Simulation summary

compound & space group & method & result \\
\hline
KNaSnBr$_{6}$ & P$\bar{3}$1c & r2SCAN+rVV10 & field gradient Vzz (K) -0.18 ×10²¹ V/m²; field gradient's asymmetry (K) 0.00; quadrupole coupling size (K) 0.262 MHz; highest NQR line (K) 0.131 MHz; field gradient Vzz (Na) 0.25 ×10²¹ V/m²; field gradient's asymmetry (Na) 0.00 \\
Ba$_{2}$RhZn$_{2}$ & C2/m & r2SCAN & field gradient Vzz (Rh) 4.85 ×10²¹ V/m²; field gradient's asymmetry (Rh) 0.49 \\
Pd$_{3}$Au$_{3}$InAl$_{2}$ & P$\bar{6}$2m & r2SCAN & field gradient Vzz (Pd) 5.02 ×10²¹ V/m²; field gradient's asymmetry (Pd) 0.60; quadrupole coupling size (Pd) 80.1 MHz; highest NQR line (Pd) 22.6 MHz; field gradient Vzz (In) 11.1 ×10²¹ V/m²; field gradient's asymmetry (In) 0.00 \\
Ba12In3O4 & Im-3 & r2SCAN+rVV10 & field gradient Vzz (Ba) -13.9 ×10²¹ V/m²; field gradient's asymmetry (Ba) 0.66; quadrupole coupling size (Ba) 79.5 MHz; highest NQR line (Ba) 42.6 MHz; field gradient Vzz (In) 2.65 ×10²¹ V/m²; field gradient's asymmetry (In) 0.60 \\